Computed values

[HSE06] CdZn3Te4 [P-43m], on the lattice of PbZn3Te4: computed direct band gap = 1.509 eV
[HSE06+BSE] NO₂ (nitrogen dioxide) [P-1], at 8 GPa: binding energy E_bind of the lowest momentum-direct exciton = 2.761 eV